{"formula": "AuLaSi", "sg": "P-6m2", "xc": "PBEsol, harmonic", "lowest optical phonon at Γ (negative if imaginary) by PBEsol [cm⁻¹]": 66, "highest phonon at Γ without the LO shift by PBEsol [cm⁻¹]": 286, "lowest phonon among the waves that double the cell (negative if imaginary) by PBEsol [cm⁻¹]": 58, "most imaginary phonon (negative, or 0 if there is none) by PBEsol [cm⁻¹]": 0, "top of the phonon spectrum by PBEsol [cm⁻¹]": 334, "mean phonon frequency by PBEsol [cm⁻¹]": 141}
{"formula": "AgClK6O2", "sg": "P4/mmm", "xc": "PBEsol, harmonic", "lowest optical phonon at Γ (negative if imaginary) by PBEsol [cm⁻¹]": -10, "highest phonon at Γ without the LO shift by PBEsol [cm⁻¹]": 311, "lowest phonon among the waves that double the cell (negative if imaginary) by PBEsol [cm⁻¹]": -40, "most imaginary phonon (negative, or 0 if there is none) by PBEsol [cm⁻¹]": -40, "top of the phonon spectrum by PBEsol [cm⁻¹]": 315}
{"formula": "B2Cr2V", "sg": "P42/mnm", "xc": "PBEsol, harmonic", "lowest optical phonon at Γ (negative if imaginary) by PBEsol [cm⁻¹]": 205, "highest phonon at Γ without the LO shift by PBEsol [cm⁻¹]": 775, "lowest phonon among the waves that double the cell (negative if imaginary) by PBEsol [cm⁻¹]": 157, "most imaginary phonon (negative, or 0 if there is none) by PBEsol [cm⁻¹]": 0, "top of the phonon spectrum by PBEsol [cm⁻¹]": 775, "mean phonon frequency by PBEsol [cm⁻¹]": 416}
{"formula": "Hg3I2Te2", "sg": "C2", "xc": "PBEsol, harmonic", "lowest optical phonon at Γ (negative if imaginary) by PBEsol [cm⁻¹]": 19, "highest phonon at Γ without the LO shift by PBEsol [cm⁻¹]": 179, "lowest phonon among the waves that double the cell (negative if imaginary) by PBEsol [cm⁻¹]": 7, "most imaginary phonon (negative, or 0 if there is none) by PBEsol [cm⁻¹]": 0, "top of the phonon spectrum by PBEsol [cm⁻¹]": 181, "mean phonon frequency by PBEsol [cm⁻¹]": 73}
{"formula": "Cl3Li4NbS2", "sg": "P-6m2", "xc": "PBEsol, harmonic", "lowest optical phonon at Γ (negative if imaginary) by PBEsol [cm⁻¹]": 30, "highest phonon at Γ without the LO shift by PBEsol [cm⁻¹]": 467, "lowest phonon among the waves that double the cell (negative if imaginary) by PBEsol [cm⁻¹]": 14, "most imaginary phonon (negative, or 0 if there is none) by PBEsol [cm⁻¹]": 0, "top of the phonon spectrum by PBEsol [cm⁻¹]": 467, "mean phonon frequency by PBEsol [cm⁻¹]": 241}
{"formula": "AuKS2", "sg": "P4/mbm", "case": "element: K", "xc": "PBEsol, harmonic", "lowest optical phonon at Γ (negative if imaginary) by PBEsol [cm⁻¹]": 22, "highest phonon at Γ without the LO shift by PBEsol [cm⁻¹]": 328, "lowest phonon among the waves that double the cell (negative if imaginary) by PBEsol [cm⁻¹]": 21, "most imaginary phonon (negative, or 0 if there is none) by PBEsol [cm⁻¹]": 0, "top of the phonon spectrum by PBEsol [cm⁻¹]": 357, "mean phonon frequency by PBEsol [cm⁻¹]": 175}
{"formula": "O13Pb3Ta4", "sg": "R3m", "case": "element: Pb", "xc": "PBEsol, harmonic", "lowest optical phonon at Γ (negative if imaginary) by PBEsol [cm⁻¹]": 33, "highest phonon at Γ without the LO shift by PBEsol [cm⁻¹]": 876, "lowest phonon among the waves that double the cell (negative if imaginary) by PBEsol [cm⁻¹]": 33, "most imaginary phonon (negative, or 0 if there is none) by PBEsol [cm⁻¹]": 0, "top of the phonon spectrum by PBEsol [cm⁻¹]": 884, "mean phonon frequency by PBEsol [cm⁻¹]": 315}
{"formula": "As3CsTc2W", "sg": "P21/m", "xc": "PBEsol, harmonic", "lowest optical phonon at Γ (negative if imaginary) by PBEsol [cm⁻¹]": 36, "highest phonon at Γ without the LO shift by PBEsol [cm⁻¹]": 307, "lowest phonon among the waves that double the cell (negative if imaginary) by PBEsol [cm⁻¹]": 13, "most imaginary phonon (negative, or 0 if there is none) by PBEsol [cm⁻¹]": 0, "top of the phonon spectrum by PBEsol [cm⁻¹]": 310, "mean phonon frequency by PBEsol [cm⁻¹]": 160}